First-principles data

clean GaN(000-1)-2×2 with Ga adatoms, reaction NH3(g) → NH2* + H* (dissociative adsorption; NH2 goes to the Ga adatom and H to the N rest atom) at an adatom and the nearest rest atom (bare Ga and bare N), 1.05 nm² cell by r2SCAN+rVV10 => R(N-Ga) in the transition-state geometry, new bond 2.02 Å, R(H-N) in the transition-state geometry, new bond 1.44 Å, transition-state interatomic distance of the N–H bond broken in the reaction 1.27 Å, lower bound on the size of the imaginary frequency along the reaction coordinate at the TS 1187 cm^-1